Simulation summary

formula	case	functional	remark	quadrupole coupling C_Q of ¹⁷O [MHz]	field-gradient asymmetry η
amorphous oxide of Ga and Zn in the atomic ratio 2:1	O atom (bonded to 3 Ga; 2.68 Å from the defect) at an O vacancy holding one H (charge +1; as H on metal; the missing O was bonded to 2 Ga and 1 Zn; nearest metals Zn at 1.7 Å, Ga at 1.8 Å, Ga at 3.1 Å, Ga at 3.3 Å and Ga at 3.3 Å)	r²SCAN	such values missed their lab check; a learned potential made the glass	6.26	0.35